First-principles data

| Formula | Space group | Case | Theory | Remark | Result |
|---|---|---|---|---|---|
| ZrHfO4 | Pc | Sr–vacancy defect pair (Sr_Hf–V_O), polar orthorhombic phase, Hf and Zr in alternate (001) planes, charge -1, spin 1/2, on the O site with 2 Hf and 1 Zr at a mean 2.11 Å, about C1 symmetry, nucleus: Hf with 6 O at 2.03 to 2.22 Å, 3.59 Å from the atom with the most spin | hybrid DFT (HSE06) | - | net spin on the atom (in its Voronoi cell) 0.158 electrons; net s spin on the atom (in its PAW sphere) 0.002 electrons; net p spin on the atom (in its PAW sphere) 0.006 electrons; net d spin on the atom (in its PAW sphere) 0.062 electrons |
| m-HfO2 | - | F–Zr defect pair (F_O–Zr_Hf), charge 0, spin 1/2, on the O site with 3 Hf at a mean 2.08 Å, about C1 symmetry, nucleus: Hf with 7 O at 2.05 to 2.28 Å, 3.57 Å from the atom with the most spin | PBEsol on HSE06 geometries | - | net spin on the atom (in its Voronoi cell) 0.019 electrons |
| wurtzite GaN | - | Li–Si defect pair (Li_Ga–Si_Ga), charge 0, spin 1/2, about Cs symmetry, nucleus: Si with 4 N at 1.73 to 1.79 Å, part of the defect, 5.13 Å from the atom with the most spin | DD-PBE0 on HSE06 geometries | - | net spin on the atom (in its Voronoi cell) 0.000 electrons |
| 4H-SiC | P6_3mc | Hg substituting for Si (Hg_Si), 4H polytype, charge +1, spin 3/2, on the hexagonal site of Si, about C3v symmetry, nucleus: C with 4 Si at 1.88 to 1.89 Å, 2.87 Å from the atom with the most spin, mean of 6 alike | r2SCAN on HSE06 geometries | - | net spin on the atom (in its Voronoi cell) 0.059 electrons |
| diamond cubic Si | - | Mg interstitial (Mg_i), charge +1, spin 1/2, about Td symmetry, nucleus: Si with 4 Si at 2.36 Å, 4.73 Å from the atom with the most spin, mean of 4 alike | PBEsol on HSE06 geometries | probably depends on the cell's size; sensitive to the k-mesh | net spin on the atom (in its Voronoi cell) 0.005 electrons |
| diamond-cubic Ge | - | In–S defect pair (In_Ge–S_Ge), at the measured lattice, charge 0, spin 1/2, about C3v symmetry, nucleus: In with 3 Ge at 2.56 Å and 1 S at 2.65 Å, part of the defect, 4.03 Å from the atom with the most spin | hybrid DFT (HSE06) | the cell is far too small for this state; sensitive to the k-mesh | net spin on the atom (in its Voronoi cell) 0.009 electrons; net s spin on the atom (in its PAW sphere) 0.001 electrons; net p spin on the atom (in its PAW sphere) 0.004 electrons |
| tetragonal rutile SnO2 | - | Sc substituting for Sn (Sc_Sn), charge 0, spin 1/2, about Cs symmetry, nucleus: Sc with 6 O at 2.02 to 2.26 Å, part of the defect, 2.26 Å from the atom with the most spin | DD-PBE0 on HSE06 geometries | - | net spin on the atom (in its Voronoi cell) -0.009 electrons |
| alpha-quartz SiO2 | P3_221 | Hf–P defect pair (Hf_Si–P_Si), charge 0, spin 1/2, about C1 symmetry, nucleus: Si with 4 O at 1.60 to 1.63 Å, 3.14 Å from the atom with the most spin | PBEsol on HSE06 geometries | this charge is never the stable one | net spin on the atom (in its Voronoi cell) 0.011 electrons |
| C | Fd-3m | Al–C defect pair (Al_C–C_i), charge -2, spin 1/2, about Cs symmetry, nucleus: C with 4 C at 1.44 to 1.58 Å, 2.22 Å from the atom with the most spin, mean of 2 alike | r2SCAN on HSE06 geometries | - | net spin on the atom (in its Voronoi cell) 0.041 electrons |
| monoclinic ZrO2 | P2_1/c | Ni substituting for Zr (Ni_Zr), charge +1, spin 1/2, about C1 symmetry, nucleus: Zr with 7 O at 2.04 to 2.26 Å, 4.23 Å from the atom with the most spin | r2SCAN on HSE06 geometries | a lower, rearranged state exists | net spin on the atom (in its Voronoi cell) 0.000 electrons |
| zinc-blende GaAs | F-43m | As–Te defect pair (As_Ga–Te_As), charge 0, spin 1/2, about C3v symmetry, nucleus: Ga with 4 As at 2.44 to 2.45 Å, 7.13 Å from the atom with the most spin, mean of 3 alike | DD-PBE0 on HSE06 geometries | - | net spin on the atom (in its Voronoi cell) 0.006 electrons |
| cubic Y2O3 | Ia-3 | Mn on Y's site, charge +1, spin 3/2, on the Y site with 6 O at a mean 2.28 Å, about S6 symmetry, nucleus: Mn with 6 O at 1.99 to 2.00 Å, part of the defect and with the most spin | DD-PBE0 on HSE06 geometries | - | net spin on the atom (in its Voronoi cell) 3.200 electrons |
| α-Al2O3 | R-3c | Y–Y defect pair (Y_Al–Y_Al), charge -1, spin 1/2, about C1 symmetry, nucleus: Y with 7 O at 2.08 to 3.05 Å, part of the defect and with the most spin | r2SCAN on HSE06 geometries | - | net spin on the atom (in its Voronoi cell) 0.292 electrons |
| zinc-blende SiGe | - | F–O defect pair (F_i–O_i), an ordered alloy, charge 0, spin 1/2, about Cs symmetry, nucleus: Ge with 4 Si at 2.40 Å, 3.83 Å from the atom with the most spin | PBEsol on HSE06 geometries | this charge is never the stable one; sensitive to the k-mesh | net spin on the atom (in its Voronoi cell) 0.036 electrons |
| β-Si3N4 | - | vanadium substituting for Si, charge -2, spin 3/2, about Cs symmetry, nucleus: Si with 4 N at 1.64 to 1.75 Å, 3.14 Å from the atom with the most spin | DD-PBE0 on HSE06 geometries | - | net spin on the atom (in its Voronoi cell) 0.018 electrons |
| hexagonal La2O3 | P-3m1 | Sr on La's site next to Y on La's site, charge 0, spin 1/2, about C1 symmetry, nucleus: La with 7 O at 2.32 to 2.79 Å, 4.77 Å from the atom with the most spin | r2SCAN on HSE06 geometries | a lower, rearranged state exists | net spin on the atom (in its Voronoi cell) 0.002 electrons |
| sinoite (Si2N2O) | - | Ni substituting for Si (Ni_Si), charge +1, spin 5/2, about C1 symmetry, nucleus: Si with 1 O at 1.61 Å and 3 N at 1.71 to 1.75 Å, 3.04 Å from the atom with the most spin, mean of 2 alike | PBEsol on HSE06 geometries | - | net spin on the atom (in its Voronoi cell) 0.012 electrons |
| zinc-blende GaP | F-43m | N on P's site next to S on P's site, charge 0, spin 1/2, about Cs symmetry, nucleus: Ga with 1 N at 2.03 Å and 3 P at 2.37 to 2.40 Å, 3.33 Å from the atom with the most spin | hybrid DFT (HSE06) | this charge is never the stable one | net spin on the atom (in its Voronoi cell) 0.050 electrons; net s spin on the atom (in its PAW sphere) 0.020 electrons; net p spin on the atom (in its PAW sphere) 0.020 electrons; net d spin on the atom (in its PAW sphere) 0.002 electrons |
| tetragonal TiSrO3 | I4/mcm | Rh substituting for Ti (Rh_Ti), charge 0, spin 1/2, about C1 symmetry, nucleus: Rh with 6 O at 1.93 to 2.01 Å, part of the defect and with the most spin | hybrid DFT (HSE06) | some of the distortion may be the host's own | net spin on the atom (in its Voronoi cell) 0.662 electrons; net s spin on the atom (in its PAW sphere) 0.002 electrons; net p spin on the atom (in its PAW sphere) 0.001 electrons; net d spin on the atom (in its PAW sphere) 0.657 electrons |
| HfSiO4 | I4_1/amd | Si–Si defect pair (Si_Hf–Si_Hf), charge +2, spin 1, about C1 symmetry, nucleus: Si with 4 O at 1.60 to 1.71 Å, part of the defect, 7.06 Å from the atom with the most spin | DD-PBE0 on HSE06 geometries | - | net spin on the atom (in its Voronoi cell) 0.000 electrons |
| monoclinic Ga2O3 | - | C–Mg defect pair (C_O–Mg_Ga), charge +2, spin 1/2, on the O site with 3 Ga at a mean 1.91 Å and the Ga site with 6 O at a mean 2.00 Å, about C1 symmetry, nucleus: C with 2 O at 1.37 to 1.40 Å and 1 Ga at 2.01 Å, part of the defect and with the most spin | r2SCAN on HSE06 geometries | - | net spin on the atom (in its Voronoi cell) 0.656 electrons |
| rutile TiO2 | - | vanadium substituting for Ti, charge -1, spin 1, about D2h symmetry, nucleus: V with 6 O at 2.00 to 2.01 Å, part of the defect and with the most spin | DD-PBE0 on HSE06 geometries | - | net spin on the atom (in its Voronoi cell) 1.750 electrons |